Calculated properties

PET-OMat-S (machine-learned potential) predicts that TaNbAsP (space group Imm2) has a minimum optical phonon frequency ω_min at the Γ point (imaginary modes negative) of 134.8 cm^-1.
DFT (PBE) gives CoCu₂ (space group Fm3̄m) a minimum optical phonon frequency ω_min at the Γ point (imaginary modes negative) of 165.3 cm^-1.
PET-OMat-S (machine-learned potential) gives Pb5S4Se (space group R-3m) a minimum optical phonon frequency ω_min at the Γ point (imaginary modes negative) of 27.49 cm^-1.
DFT (PBE) predicts that Sc₄InN₅ (space group I4/mmm) has a minimum optical phonon frequency ω_min at the Γ point (imaginary modes negative) of 110.1 cm^-1.
PET-OMat-S (machine-learned potential) predicts that PbGeCSi (space group R3m) has a minimum optical phonon frequency ω_min at the Γ point (imaginary modes negative) of 69.88 cm^-1.
DFT (PBE) gives PtPdSi₂ (space group P2₁/m) a minimum optical phonon frequency ω_min at the Γ point (imaginary modes negative) of 57.56 cm^-1.
DFT (PBEsol) predicts that PtNiGeSi (space group Pmm2) has a minimum optical phonon frequency ω_min at the Γ point (imaginary modes negative) of 126.3 cm^-1.
DFT (PBEsol) predicts that InGaAl2Sb4 (space group R3m) has a minimum optical phonon frequency ω_min at the Γ point (imaginary modes negative) of 30.08 cm^-1.
SevenNet-0 (machine-learned potential) gives ZrRuNiSi₂ (space group I4̄m2) a minimum optical phonon frequency ω_min at the Γ point (imaginary modes negative) of 114.6 cm^-1.
PET-OMat-S+D3(BJ) (machine-learned potential) gives In₃Ga₃Se₄Te₂ (space group Cm) a minimum optical phonon frequency ω_min at the Γ point (imaginary modes negative) of 37.07 cm^-1.
EAM (force field) gives Ni3Al4 (space group C2/m) a minimum optical phonon frequency ω_min at the Γ point (imaginary modes negative) of 118.8 cm^-1.
PET-OMat-S (machine-learned potential) predicts that Ga₂AlAs₂Sb (space group P3m1) has a minimum optical phonon frequency ω_min at the Γ point (imaginary modes negative) of 46.35 cm^-1.
DFT (PBEsol) predicts that Fe₂PtPd (space group Pmmm) has a minimum optical phonon frequency ω_min at the Γ point (imaginary modes negative) of 92.33 cm^-1.
PET-OMat-S (machine-learned potential) predicts that ScNbC₂ (space group R3̄m) has a minimum optical phonon frequency ω_min at the Γ point (imaginary modes negative) of 182.6 cm^-1.
PET-OMAD-S (machine-learned potential) gives HfMoN₂ (space group P6̄m2) a minimum optical phonon frequency ω_min at the Γ point (imaginary modes negative) of 123.5 cm^-1.
DFT (PBE) gives InAl₄P₃As₂ (space group R3m) a minimum optical phonon frequency ω_min at the Γ point (imaginary modes negative) of 48.57 cm^-1.